Q: What does r²SCAN give for AlTaCo2 in #194?
A: The volume per atom is 13.5 A^3/atom.